CCHCH2CC* + O* → CCHCHCC* + OH* on Ru(0001) | harmonic transition-state theory on optB88-vdW//rev-vdW-DF2 (remark: the same calculation in rev-vdW-DF2 missed its lab check on barriers) | log10 of the forward rate constant in s⁻¹ at 200 °C, per site at unit coverages -2.7 | log10 of the forward rate constant in s⁻¹ at 300 °C, per site at unit coverages 0.1 | log10 of the forward rate constant in s⁻¹ at 400 °C, per site at unit coverages 2.0 | log10 kb (s⁻¹ per site, unit coverages) at 300 °C 4.5
Langmuir–Hinshelwood step cyclo[C(CHCH3)CHCHCHCHCH](a) + O(a) → cyclo[C(CHCH2)CHCHCHCHCH](a) + OH(a) over Mo(111) | harmonic transition-state theory on RPBE//rev-vdW-DF2 | log10 of the forward rate constant in s⁻¹ at 200 °C, per site at unit coverages 7.9 | log10 of the forward rate constant in s⁻¹ at 300 °C, per site at unit coverages 8.8 | log10 of the forward rate constant in s⁻¹ at 400 °C, per site at unit coverages 9.5 | log10 kb (s⁻¹ per site, unit coverages) at 300 °C 9.6